amorphous InGaZnO4 with a low mass density of 5.24 g cm⁻³, O atom (bonded to 3 In and 1 Zn at 2.10 to 2.29 Å), quenched, defect-free, sample ID 3 by DFT-r2SCAN (remark: such values missed their lab check; a learned potential made the glass) -> ¹⁷O quadrupole coupling constant (C_Q) 1.14 MHz, asymmetry ηQ of the quadrupole coupling tensor 0.60